When a neutral Ag interstitial in Ca5Ag (space group C2/m) (36-atom cell) is calculated with DFT (r2SCAN), the largest shift of a host atom is 0.198 Å.
When a neutral copper interstitial defect in Mg2Cd2ZnTe5 (space group Cm) (40-atom cell) is calculated with DFT (r2SCAN), the largest shift of a host atom is 0.178 Å.
We ran DFT (r2SCAN) on a neutral oxygen interstitial defect in LaCu2Zn10 (space group P-1) (26-atom cell) and found that its largest shift of a host atom is 0.178 Å.
When a neutral Sr interstitial in Ba2SrBr6 (space group P31m) (27-atom cell) is calculated with DFT (r2SCAN), the largest shift of a host atom is 2.192 Å.
We ran DFT (r2SCAN) on a neutral carbon interstitial defect in Au7AgGa2Sb2 (space group I4/mmm) (24-atom cell) and found that its largest shift of a host atom is 1.052 Å.
When a neutral O interstitial in Hf5S2Se6Te2 (space group P3m1) (45-atom cell) is calculated with r²SCAN+D3(BJ), the largest shift of a host atom is 1.911 Å.
When a neutral Ga vacancy (site 1 of 4) in Ga6N5P (space group R3) (24-atom cell) is calculated with DFT (r2SCAN), the largest shift of a host atom is 1.954 Å.
We ran DFT (r2SCAN) on a neutral hydrogen interstitial defect in RbMgBiCl6 (space group P312) (27-atom cell) and found that its largest shift of a host atom is 0.876 Å.
When a neutral native phosphorus interstitial in PdPS (space group P2_13) (24-atom cell) is calculated with DFT (r2SCAN), the largest shift of a host atom is 1.480 Å.
When a neutral native hydrogen interstitial in KYRuH6 (space group F-43m) (36-atom cell) is calculated with DFT (r2SCAN), the largest shift of a host atom is 1.436 Å.
We ran DFT (r2SCAN) on a neutral native chromium interstitial in TlCrC2O6 (space group R-3) (30-atom cell) and found that its largest shift of a host atom is 0.911 Å.
We ran DFT (PBEsol) on a neutral H interstitial in BaPbOsO6 (space group P312) (27-atom cell) and found that its largest shift of a host atom is 0.372 Å.
We ran DFT (r2SCAN) on a neutral hydrogen interstitial defect in Cd2Hg2Se3Te (space group P3m1) (32-atom cell) and found that its largest shift of a host atom is 0.743 Å.
We ran r²SCAN+D3(BJ) on a neutral H interstitial in CoC4N2H8O4 (space group C2/m) (38-atom cell) and found that its largest shift of a host atom is 0.836 Å.
When a neutral In interstitial in Ag15InSn4 (space group P4/mmm) (40-atom cell) is calculated with DFT (r2SCAN) (remark: doubtful: the cell, or its vacuum, may be too small for this result), the largest shift of a host atom is 1.426 Å.
We ran DFT (r2SCAN) on a neutral vacancy on the oxygen sublattice (site 1 of 3) in LaInO3 (space group P2_1/m) (30-atom cell) and found that its largest shift of a host atom is 0.378 Å.
We ran DFT (r2SCAN) on a neutral native oxygen interstitial in CuMoO4 (space group Cmcm) (36-atom cell) and found that its largest shift of a host atom is 0.315 Å.
When a neutral carbon interstitial defect in Hf3Zr4N7 (space group C2/m) (42-atom cell) is calculated with DFT (r2SCAN), the largest shift of a host atom is 1.288 Å.
When a neutral nitrogen interstitial defect in sudovikovite (PtSe2) (27-atom cell) is calculated with r²SCAN+D3(BJ), the largest shift of a host atom is 0.530 Å.
When a neutral nitrogen interstitial defect in Cr7Se8 (space group C2/m) (30-atom cell) is calculated with DFT (PBEsol), the largest shift of a host atom is 0.601 Å.
We ran DFT (r2SCAN) on a neutral hydrogen interstitial defect in Ba2TaRuO6 (space group P4/mmm) (30-atom cell) and found that its largest shift of a host atom is 0.182 Å.
When a neutral native silver interstitial in KAgF4 (space group I4/mcm) (24-atom cell) is calculated with DFT (PBEsol), the largest shift of a host atom is 0.260 Å.
We ran r²SCAN+D3(BJ) on a neutral native selenium interstitial in Hf2SnS4Se2 (space group Cm) (27-atom cell) and found that its largest shift of a host atom is 1.095 Å.
We ran DFT (r2SCAN) on a neutral hydrogen interstitial defect in Ba2ScPbO6 (space group Fm-3m) (40-atom cell) and found that its largest shift of a host atom is 0.383 Å.